1. C24H12I4N2 (No. 2): r²SCAN+rVV10 hole mass (at 6° from a) 0.63 m_e, hole mass (at 4° from b) 8.2 m_e
2. Na3Sc3TiS8 (R-3m): r²SCAN hole mass (in the ab plane) 0.45 m_e, hole mass (along c) 13 m_e